Simulation summary

MoP (space group P-6m2), Ga solute, chemical potentials bounded by the elemental phases or spontaneous vacancy formation, competing compounds not considered | PBEsol on r2SCAN geometries (remark: the same calculation in r2SCAN missed its lab check) | activation energy for P-vacancy-mediated diffusion at equilibrium under Mo-rich conditions, referenced to the most stable site 3.61 eV | P-rich equilibrium activation enthalpy of diffusion via V_P, with its most stable site as the zero of energy 5.13 eV